{"compound": "P-3m1 Rb2PtC2(10-10)/Ia-3 Dy2O3(110) junction", "method": "r2SCAN+rVV10 with HSE06 band edges", "remark": "4f levels left out", "VBO (Rb2PtC2 relative to Dy2O3) [eV]": 2.39, "CBO (Rb2PtC2 relative to Dy2O3) [eV]": -1.61}